1. Ga$_{4}$NP$_{2}$As (Pm), S$_{\mathrm{N}}$ center, 1 out of 4: PBEsol substitution energy -1.0 eV